Simulation summary

1. COOH* → CO* + OH* on Mo(321): rev-vdW-DF2 r(C···O) of the scissile bond in the transition structure 1.64 Å, modulus of the imaginary harmonic frequency of the transition structure on a rigid slab 333 cm⁻¹, net QTAIM charge on the adsorbate in the transition state -1.19 e, ZPE correction to the forward barrier -0.09 eV